Simulation summary

Within PET-OMat-S (machine-learned potential), As1 In3 P1 Sb1 (space group Cm) is found to have a bulk modulus K of 46 GPa.
Within PBEsol, Al1 C1 Mo1 Ta1 (space group P6₃mc) is found to have a bulk modulus K of 204 GPa.
B2 Ti1 W2 (space group P4/mbm) was studied in PBEsol, where its bulk modulus K equals 308 GPa.
B2 Co2 Nb1 (space group I4/mmm) was studied in PET-OMat-S (machine-learned potential), where its bulk modulus K equals 270 GPa.